Computed values

Q: What does r²SCAN give for RhZn₂ (space group Cmcm)?
A: The magnetic moment is 0.0 μB per atom.

Task: estimate the r²SCAN result for MgV₂CN₂ (space group P-3m1).
Answer: volume 9 Å³ per atom

Task: estimate the r²SCAN+U result for lithium tetrafluoronickelate(II) (space group Cmmm).
Answer: volume 10 Å³ per atom

Task: estimate the r²SCAN+rVV10 result for BiSeCl (space group Pnma) (remark: without LO-TO splitting).
Answer: highest zone-center phonon 216 cm⁻¹